Simulation summary

copper (No. 225), Al_Cu-H_i pair, 108-site cell, d_pair = 3.14 Å, 3 host neighbors in common, CN(H–Cu) = 6 by r²SCAN (remark: not checked against measurements) => binding energy of the complex (positive if association is favoured) -0.012 eV